Formula & Symmetry & Theory & Remark & Result \\
\hline
Ag1 Eu1 P1 & P6₃/mmc, hexagonal & r2SCAN & - & net magnetization 2.33 μB/atom \\
B4 Co4 Sc1 & I4₁/acd, tetragonal & r2SCAN & - & formation energy per atom -0.44 eV/atom \\
Na₂Y(CO₃)₂(OH) & C2/c, monoclinic & G0W0 from r2SCAN & - & min. E_g^dir (G0W0, r2SCAN start) 8.53 eV; G₀W₀/r²SCAN gap difference E_g(direct) − E_g(fundamental) 0.06 eV \\
Co1 Cu1 Ga3(101̄0) slab & P3m1, trigonal & RPBE & - & H adsorption energy (RPBE) -0.05 eV; S adsorption energy (RPBE) -0.79 eV; RPBE adsorption energy of H relative to that of S 0.74 eV \\
calcite-type ScBO₃ & R3̄c, rhombohedral & BEEF-vdW & - & calculated direct band gap 4.16 eV \\
O4 Sr2 Zr1 & Cmce, orthorhombic & r2SCAN+rVV10 & - & net magnetization 0.00 μB/atom \\
Ir2 P2 Tl1(001) slab & I4/mmm, tetragonal & r2SCAN+rVV10 & - & surface energy γ 0.39 J/m² \\
Co1 La1 Si2 & Cmcm, orthorhombic & r2SCAN & the magnetic order is undecided & largest local moment 0.50 μ_B; magnetisation μ_0M 0.00 T; magnitude of the spin polarisation P at the Fermi energy 0.0 %; min(E_non-FM) − E_FM -2 meV per magnetic atom \\